Relaxed structures from a DFT study of the Al vacancy at the Al core of the 90° Shockley partial in AlAs (F-43m)

They can include metastable forms and reference structures, such as a clean host or a free molecule. Learned potentials proposed many of the starting structures, and made any amorphous part.

The defect in the dipole's cell (Al287As288, charge -2, net moment 1 μB), relaxed in r2SCAN:
575
Lattice="19.6482 -19.728 0.0167 22.0094 19.728 -0.0284 0 0 16.0645" pbc="T T T"
As 20.487 -16.855 0.048
Al 22.785 -16.027 0.045
As 15.693 -13.572 0.035
As 22.658 -13.565 0.026
Al 18.016 -12.745 0.031
Al 24.946 -12.709 0.018
As 10.994 -10.287 0.036
As 17.983 -10.277 0.019
As 24.903 -10.259 0.004
Al 20.304 -9.455 0.011
Al 13.327 -9.442 0.02
As 20.335 -6.99 0.002
Al 29.524 -6.227 0
Al 8.672 -6.08 0.03
Al 15.706 -6.149 0.006
As 15.812 -3.688 0.003
As 36.274 -3.75 0.024
As 8.647 -3.595 0.031
Al 3.87 -2.864 0.039
As 18.456 -0.423 0.006
As 38.282 -0.424 0.01
Al 35.923 0.352 0.02
As 35.492 2.818 0.036
As 7.711 2.916 0.003
Al 37.813 3.687 0.025
Al 9.967 3.808 0.035
As 16.689 6.14 -0.01
As 30.653 6.098 0.028
As 23.621 6.171 -0.008
Al 32.998 6.946 0.019
Al 18.995 6.974 -0.01
Al 25.961 6.987 -0.001
As 19.049 9.436 0.001
As 26.013 9.458 0.003
Al 14.466 10.248 0.011
Al 21.356 10.273 -0.002
Al 28.347 10.292 0.016
As 14.437 12.69 0.046
As 21.338 12.735 0.005
As 28.351 12.773 0.007
Al 16.721 13.533 0.005
Al 23.65 13.565 0.004
As 23.563 16.025 0.007
Al 18.893 16.846 0.008
Al 31.863 -3 0.136
As 3.552 -0.413 0.113
Al 1.203 0.42 0.066
Al 8.407 0.526 0.114
Al 30.651 3.607 0.06
As 32.263 -0.632 0.489
As 12.22 -3.596 1.941
As 28.772 -0.473 1.909
As 14.833 -0.366 1.944
Al 24.328 0.422 1.913
Al 19.319 -16.027 2.049
As 19.193 -13.566 2.035
As 26.1 -13.532 2.01
Al 14.484 -12.784 2.042
Al 21.501 -12.743 2.029
As 14.479 -10.297 2.031
As 21.458 -10.282 2.017
As 28.346 -10.256 1.995
Al 16.812 -9.457 2.027
Al 23.764 -9.45 2.012
Al 30.663 -9.5 1.997
Al 9.831 -9.421 2.044
As 30.653 -7.072 1.994
As 16.85 -6.984 2.022
As 23.783 -6.993 2
As 9.847 -6.928 2.04
Al 19.186 -6.164 2.009
Al 26.092 -6.18 1.992
Al 12.187 -6.073 1.988
As 5.101 -3.659 2.047
As 19.305 -3.7 2.005
As 26.176 -3.721 1.978
Al 21.644 -2.865 1.986
Al 28.487 -2.932 1.977
Al 35.157 -2.913 2.046
Al 14.608 -2.823 1.982
As 34.767 -0.512 1.973
As 21.959 -0.411 1.967
Al 17.239 0.415 1.965
Al 39.373 0.416 2.026
As 10.921 2.754 1.972
As 4.296 2.87 2.03
As 17.661 2.855 1.984
As 24.665 2.872 1.972
Al 34.222 3.543 2.044
Al 6.564 3.743 1.996
Al 19.988 3.693 1.984
Al 27.05 3.661 1.98
Al 13.074 3.767 1.995
As 27.133 6.136 1.998
As 34.157 6.055 2.022
As 13.278 6.212 1.994
As 20.139 6.155 1.997
Al 29.486 6.943 2.038
Al 8.741 7.034 1.969
Al 15.576 6.984 2.001
Al 22.46 6.992 1.998
As 15.61 9.433 2.013
As 29.515 9.433 2.023
As 22.518 9.457 2.007
Al 17.902 10.267 2.008
Al 24.842 10.287 2.009
As 17.873 12.721 2.016
As 24.837 12.756 2.013
Al 20.167 13.556 2.011
Al 27.164 13.598 2.017
As 20.064 16.012 2.013
Al 22.356 16.848 2.009
As 22.063 19.305 2.019
As 17.009 -16.855 2.052
Al 32.942 -6.256 2.089
Al 7.443 -2.793 2.071
As 7.238 -0.323 2.136
Al 4.792 0.436 2.063
As 31.77 2.756 2.11
As 32.903 -3.827 2.173
Al 31.056 0.369 2.31
As 11.407 -0.327 3.649
Al 27.67 0.4 3.881
Al 9.948 3.831 3.886
Al 22.784 -16.03 4.048
As 15.697 -13.576 4.045
As 22.653 -13.572 4.036
Al 18.018 -12.748 4.04
Al 24.949 -12.743 4.023
As 10.994 -10.297 4.046
As 17.986 -10.284 4.028
As 24.894 -10.29 4.017
Al 20.306 -9.46 4.022
Al 27.194 -9.48 4.005
Al 13.32 -9.425 4.031
As 20.338 -6.998 4.011
As 27.185 -7.043 4.001
As 13.339 -6.935 4.014
Al 29.504 -6.324 3.998
Al 22.653 -6.163 4.005
Al 15.686 -6.12 4.021
As 29.492 -3.91 3.967
As 22.765 -3.704 3.991
As 15.765 -3.645 4.015
Al 3.842 -2.874 4.041
Al 18.14 -2.857 4.001
Al 25.083 -2.878 3.982
Al 11.144 -2.721 4.013
As 3.555 -0.414 4.019
As 18.399 -0.401 3.986
As 25.355 -0.422 3.957
As 38.26 -0.419 4.029
Al 1.205 0.417 4.029
Al 13.75 0.429 4.014
Al 20.787 0.42 3.969
Al 35.886 0.384 3.963
As 28.199 2.827 4.01
As 35.493 2.839 4.042
As 14.248 2.872 3.963
As 21.147 2.869 3.981
As 7.651 3.017 4.045
Al 16.55 3.684 3.998
Al 23.495 3.698 3.979
Al 37.818 3.686 4.025
As 16.697 6.147 4.008
As 23.625 6.164 3.997
As 9.862 6.269 3.989
Al 32.997 6.935 4.03
Al 12.16 7.038 3.994
Al 19 6.978 4.007
Al 25.964 6.982 4.003
As 19.048 9.439 4.014
As 12.159 9.471 4.003
As 26.017 9.456 4.013
Al 14.471 10.236 4.025
Al 21.353 10.274 4.015
Al 28.351 10.295 4.025
As 21.33 12.734 4.019
As 28.362 12.78 4.023
Al 16.729 13.537 4.031
Al 23.64 13.561 4.017
As 23.541 16.021 4.017
Al 18.906 16.853 4.023
As 20.485 -16.859 4.054
Al 8.686 -6.053 4.055
As 36.292 -3.744 4.057
As 8.712 -3.553 4.072
Al 30.631 3.599 4.109
As 30.646 6.09 4.066
As 14.455 12.669 4.056
Al 31.719 -3.033 4.177
Al 8.129 0.63 4.243
As 31.194 -0.616 4.636
As 28.897 -0.62 5.733
Al 10.565 0.599 5.67
As 26.079 -13.527 6.05
Al 21.495 -12.749 6.043
As 14.498 -10.273 6.034
As 21.451 -10.287 6.033
As 28.34 -10.254 6.019
Al 23.756 -9.457 6.021
Al 30.654 -9.484 6.029
Al 16.827 -9.448 6.033
As 30.645 -7.051 6.03
As 16.862 -6.981 6.013
As 23.772 -7.002 6.014
Al 19.194 -6.16 6.014
Al 26.081 -6.201 6.008
Al 12.189 -6.094 6.042
As 26.148 -3.751 5.994
As 19.312 -3.699 5.995
As 12.238 -3.612 6.047
Al 28.468 -3.034 5.966
Al 21.647 -2.864 5.996
As 21.943 -0.41 5.969
As 34.859 -0.444 5.999
Al 17.269 0.42 6.023
Al 24.28 0.436 5.967
Al 39.396 0.418 6.029
As 17.703 2.863 5.996
As 24.644 2.882 5.993
As 10.96 2.992 5.969
Al 20.021 3.693 5.995
Al 27.015 3.688 5.993
Al 13.259 3.758 5.995
As 34.205 6.142 6.041
As 13.284 6.207 5.999
As 20.154 6.158 6.009
As 27.121 6.154 6.017
Al 8.721 7.034 5.996
Al 15.587 6.994 6.019
Al 22.471 6.986 6.008
As 15.611 9.441 6.035
As 22.516 9.449 6.019
As 29.509 9.439 6.038
Al 17.908 10.267 6.024
Al 24.837 10.268 6.022
As 17.881 12.717 6.034
As 24.813 12.732 6.025
Al 20.172 13.563 6.029
Al 27.134 13.558 6.026
As 20.072 16.02 6.032
Al 22.364 16.855 6.03
As 22.107 19.317 6.026
As 16.996 -16.857 6.067
Al 19.309 -16.033 6.061
As 19.186 -13.571 6.05
Al 14.523 -12.746 6.052
Al 9.832 -9.437 6.056
As 9.844 -6.946 6.058
Al 32.949 -6.269 6.076
As 32.907 -3.84 6.13
As 5.033 -3.709 6.052
Al 35.132 -2.903 6.052
Al 7.351 -2.85 6.05
Al 14.627 -2.793 6.052
As 6.883 -0.416 6.1
As 14.866 -0.334 6.095
Al 4.577 0.417 6.069
As 31.951 2.829 6.123
As 4.255 2.871 6.051
Al 34.302 3.669 6.064
Al 6.523 3.751 6.059
Al 29.474 6.957 6.054
Al 32.558 0.425 6.365
As 10.198 -0.456 7.837
As 25.498 -0.409 7.914
Al 27.909 0.406 7.859
Al 24.931 -12.705 8.043
As 17.984 -10.28 8.045
As 24.897 -10.255 8.034
Al 13.33 -9.458 8.048
Al 20.305 -9.454 8.04
Al 27.202 -9.444 8.023
As 13.372 -6.985 8.021
As 20.335 -6.988 8.028
As 27.211 -6.999 8.021
Al 15.713 -6.157 8.026
Al 22.653 -6.156 8.021
Al 29.524 -6.225 8.032
As 29.562 -3.781 8.013
As 15.836 -3.696 8.004
As 22.771 -3.69 8.007
Al 18.189 -2.868 8.011
Al 25.096 -2.858 7.994
Al 10.86 -2.842 7.975
As 18.52 -0.421 7.968
As 38.299 -0.421 8.043
Al 20.843 0.425 7.979
As 28.23 2.848 7.977
As 21.165 2.876 8.005
As 14.401 3.031 8.014
Al 23.501 3.708 8.006
Al 9.885 3.8 7.993
Al 16.68 3.773 8.016
As 9.855 6.239 7.999
As 16.75 6.215 8.026
As 23.623 6.168 8.021
Al 12.162 7.01 8.009
Al 19.045 7.018 8.023
Al 25.959 6.975 8.029
As 12.16 9.446 8.011
As 25.999 9.441 8.035
As 19.068 9.469 8.033
Al 14.462 10.249 8.044
Al 21.371 10.289 8.031
Al 28.33 10.259 8.048
As 21.338 12.746 8.038
As 28.307 12.726 8.042
Al 16.722 13.535 8.037
Al 23.647 13.565 8.038
As 23.546 16.024 8.04
Al 18.898 16.848 8.04
As 20.467 -16.862 8.074
Al 22.759 -16.029 8.071
As 15.695 -13.576 8.066
As 22.646 -13.567 8.055
Al 18.018 -12.748 8.061
As 10.994 -10.295 8.07
Al 8.62 -6.155 8.067
As 8.534 -3.697 8.077
As 36.277 -3.748 8.056
Al 3.847 -2.874 8.074
As 3.544 -0.417 8.124
Al 1.196 0.414 8.087
Al 7.935 0.415 8.141
Al 35.934 0.352 8.053
As 35.494 2.816 8.068
As 7.641 2.882 8.052
Al 30.647 3.605 8.092
Al 37.817 3.683 8.056
As 30.651 6.095 8.06
Al 32.997 6.94 8.052
As 14.436 12.691 8.079
Al 31.863 -2.999 8.169
Al 13.955 0.632 8.235
As 32.262 -0.631 8.525
Al 11.673 0.643 9.417
As 12.274 -3.616 9.914
As 28.757 -0.47 9.94
Al 24.332 0.426 9.943
As 26.074 -13.522 10.039
As 21.455 -10.281 10.049
As 28.339 -10.252 10.026
Al 30.658 -9.498 10.031
Al 23.759 -9.446 10.044
As 30.651 -7.071 10.026
As 16.857 -6.99 10.045
As 23.778 -6.988 10.032
Al 19.19 -6.163 10.038
Al 26.087 -6.174 10.025
Al 12.203 -6.098 9.999
As 19.315 -3.696 10.028
As 26.168 -3.715 10.01
Al 21.652 -2.858 10.015
Al 28.481 -2.929 10.008
Al 14.702 -2.829 10.002
As 34.774 -0.511 10.004
As 15.259 -0.43 10.028
As 21.968 -0.403 9.993
Al 17.523 0.412 10.024
As 17.751 2.874 10.023
As 24.667 2.876 10.008
As 10.972 2.956 9.98
Al 20.052 3.711 10.026
Al 27.049 3.662 10.014
Al 6.497 3.757 10.031
Al 13.237 3.816 9.999
As 27.133 6.137 10.033
As 13.298 6.25 10.03
As 20.169 6.171 10.031
Al 8.714 7.04 9.999
Al 15.604 7.01 10.034
Al 22.481 7 10.033
As 15.617 9.452 10.048
As 22.524 9.462 10.041
Al 17.912 10.28 10.042
Al 24.844 10.284 10.045
As 24.824 12.748 10.049
Al 20.171 13.563 10.047
As 20.066 16.018 10.049
Al 22.358 16.852 10.049
As 17.01 -16.856 10.088
Al 19.319 -16.029 10.087
As 19.191 -13.567 10.07
Al 14.486 -12.791 10.074
Al 21.499 -12.744 10.065
As 14.484 -10.306 10.06
Al 16.817 -9.463 10.055
Al 9.834 -9.427 10.079
As 9.851 -6.934 10.07
Al 32.941 -6.255 10.122
As 5.059 -3.684 10.088
Al 35.161 -2.912 10.08
Al 7.382 -2.811 10.118
Al 4.694 0.419 10.141
Al 39.39 0.415 10.064
As 31.767 2.755 10.144
As 4.244 2.861 10.063
Al 34.222 3.54 10.077
As 34.156 6.052 10.056
Al 29.487 6.94 10.073
As 29.516 9.43 10.057
As 17.876 12.731 10.05
Al 27.147 13.58 10.055
As 22.089 19.312 10.067
As 32.904 -3.825 10.206
As 7.059 -0.36 10.273
Al 31.044 0.37 10.338
As 11.828 -0.417 11.656
Al 27.661 0.402 11.918
Al 27.191 -9.476 12.038
As 20.335 -6.993 12.046
As 27.182 -7.04 12.032
As 13.351 -6.947 12.033
Al 29.501 -6.322 12.03
Al 22.65 -6.16 12.04
As 29.489 -3.909 11.997
As 15.808 -3.675 12.044
As 22.759 -3.698 12.028
Al 18.176 -2.858 12.037
Al 25.079 -2.874 12.018
Al 11.221 -2.781 11.972
As 25.343 -0.417 11.999
Al 14.096 0.387 11.999
Al 20.869 0.423 12.042
Al 35.891 0.385 11.994
As 28.196 2.829 12.046
As 14.308 2.867 11.988
As 21.172 2.877 12.039
As 7.58 2.995 12.049
Al 16.599 3.696 12.019
Al 23.511 3.706 12.025
Al 9.855 3.819 11.995
As 16.716 6.156 12.038
As 23.636 6.172 12.038
As 9.858 6.26 11.993
Al 12.157 7.04 12.03
Al 19.016 6.987 12.037
Al 25.973 6.99 12.04
As 19.055 9.446 12.047
As 12.156 9.473 12.035
As 26.025 9.466 12.048
Al 21.36 10.279 12.049
As 20.481 -16.859 12.099
Al 22.779 -16.033 12.1
As 15.698 -13.575 12.081
As 22.649 -13.573 12.075
Al 18.02 -12.748 12.076
Al 24.942 -12.737 12.064
As 10.996 -10.297 12.082
As 17.986 -10.282 12.064
As 24.89 -10.285 12.05
Al 20.305 -9.457 12.057
Al 13.324 -9.433 12.059
Al 15.702 -6.142 12.052
Al 8.703 -6.026 12.08
As 36.293 -3.743 12.092
As 8.745 -3.51 12.087
Al 3.842 -2.869 12.094
As 3.563 -0.41 12.146
As 18.524 -0.41 12.091
As 38.266 -0.417 12.063
Al 1.212 0.417 12.104
As 35.495 2.84 12.076
Al 30.629 3.6 12.143
Al 37.821 3.687 12.061
As 30.646 6.091 12.102
Al 32.997 6.935 12.064
Al 14.469 10.238 12.061
Al 28.36 10.307 12.059
As 14.454 12.67 12.09
As 21.333 12.739 12.055
As 28.378 12.796 12.054
Al 16.729 13.538 12.067
Al 23.642 13.564 12.056
As 23.542 16.024 12.059
Al 18.907 16.855 12.06
Al 31.716 -3.033 12.209
Al 8.146 0.61 12.335
As 31.189 -0.614 12.666
Al 10.492 0.613 13.391
As 28.894 -0.621 13.764
As 28.344 -10.257 14.045
As 23.77 -7.002 14.049
Al 26.081 -6.203 14.042
As 26.146 -3.752 14.027
As 19.313 -3.701 14.047
As 12.278 -3.621 14.047
Al 28.466 -3.036 13.998
Al 21.649 -2.865 14.042
As 34.857 -0.443 14.027
Al 24.291 0.437 14.027
As 17.68 2.862 14.048
As 24.649 2.885 14.041
As 10.94 2.988 13.98
Al 20.008 3.695 14.042
Al 27.02 3.692 14.034
Al 13.215 3.755 13.982
As 13.286 6.203 14.021
As 20.149 6.157 14.047
Al 8.731 7.029 14.022
Al 15.583 6.988 14.045
Al 22.469 6.989 14.046
As 16.998 -16.854 14.105
Al 19.312 -16.03 14.104
As 19.187 -13.568 14.088
As 26.086 -13.519 14.083
Al 14.522 -12.742 14.087
Al 21.498 -12.747 14.083
As 14.496 -10.267 14.071
As 21.451 -10.285 14.068
Al 23.757 -9.457 14.058
Al 30.655 -9.481 14.062
Al 9.836 -9.422 14.089
Al 16.827 -9.448 14.071
As 16.861 -6.982 14.06
As 30.645 -7.049 14.06
As 9.857 -6.926 14.083
Al 32.949 -6.268 14.108
Al 19.193 -6.162 14.056
Al 12.207 -6.097 14.059
As 5.08 -3.68 14.084
Al 35.13 -2.902 14.084
Al 7.403 -2.787 14.098
Al 14.66 -2.831 14.063
As 21.96 -0.413 14.058
Al 17.312 0.418 14.085
Al 39.39 0.42 14.071
As 4.278 2.87 14.096
Al 34.301 3.67 14.096
Al 6.543 3.761 14.09
As 34.205 6.143 14.074
As 27.125 6.16 14.054
Al 29.477 6.966 14.09
As 15.611 9.436 14.067
As 22.521 9.454 14.054
As 29.515 9.451 14.072
Al 17.907 10.263 14.057
Al 24.844 10.28 14.057
As 17.881 12.714 14.068
As 24.832 12.746 14.059
Al 20.171 13.561 14.065
Al 27.156 13.585 14.059
As 20.072 16.019 14.069
Al 22.364 16.855 14.071
As 22.096 19.316 14.081
As 32.906 -3.838 14.161
As 14.921 -0.377 14.157
Al 4.672 0.422 14.183
As 31.952 2.831 14.154
As 7.009 -0.367 14.298
Al 32.557 0.426 14.393
As 10.935 -0.241 15.717
Al 27.922 0.402 15.895
As 29.563 -3.783 16.043
As 22.775 -3.696 16.048
Al 25.1 -2.862 16.032
Al 10.998 -2.706 15.987
As 25.514 -0.415 15.96
Al 20.802 0.421 16.047
As 28.236 2.847 16.012
As 14.194 2.914 16.046
As 21.144 2.872 16.05
Al 16.528 3.677 16.047
Al 23.489 3.709 16.045
As 9.873 6.249 16.021
Al 12.17 7.015 16.041
As 12.167 9.45 16.04
Al 27.209 -9.453 16.055
As 13.361 -6.965 16.067
As 27.214 -7.006 16.052
Al 22.654 -6.16 16.058
Al 18.167 -2.876 16.058
Al 13.532 0.524 16.053
